First-principles data

crystal	method	energy from the start [eV]
Si: the Si(001) surface with 1 B and 3 Ge added, and 1 Si removed, structure 33b23a	DFT (r2SCAN)	-2.34